Calculations on Sc_Al at the ISF on the (111) plane in aluminum nitride (AlN) in F-43m (charge state 0, relative to its bulk site) with r2SCAN (VASP) (remark: not checked against measurements) yield a site energy at 0.3 Å from the fault center toward the cation face (hexagonal stacking) of -0.055 eV, a relative defect energy ΔE at a hexagonal (h) site 2.2 Å from the fault mid-plane towards the anion-polar face of 0.024 eV, a segregation energy in a cubic-stacked layer 2.8 Å from the fault centre towards the cation face of -0.093 eV, a segregation energy E_seg (negative if favorable) in locally cubic stacking, 4.7 Å from the fault center on the anion-face side of -0.012 eV and a segregation energy E_seg (negative if favorable) in locally cubic stacking, 12.3 Å from the fault center on the anion-face side of 0.001 eV.
With r2SCAN (VASP), we obtain for carbon interstitial at a coherent twin boundary (CTB) lying on (111) in elemental silver (Ag) in Fm-3m (referenced to its energetically preferred bulk position) (remark: not checked against measurements) a segregation energy at a site with 3 silver neighbours, 0.0 Å from the fault centre of 0.609 eV, a segregation energy at a site with 6 silver neighbours, 1.2 Å from the fault centre of -0.091 eV and a segregation energy at a site with 6 silver neighbours, 3.6 Å from the fault centre of 0.000 eV.
Calculations on the Si solute atom at the (111) surface of aluminum (Al) in Fm-3m ((332) vicinal, no reconstruction, step B (close-packed, triangular microfacet), 13.1 Å terraces, 1 Si/8.5 Å of step, vs. first-layer Si_Al at mid-terrace) with RPBE on rescaled PBEsol geometries (remark: not checked against measurements; sensitive to the k-mesh) yield a site energy of the solute embedded in the step edge in place of one aluminum atom of -0.10 eV, an E_site (solute replacing top-layer Al at the step foot) of 0.12 eV, a site energy as a step-attached adatom (extra Al atom referenced to the bulk) of -0.34 eV and an E_site (solute adatom on the terrace, μ_Al = E_bulk per atom) of 0.25 eV.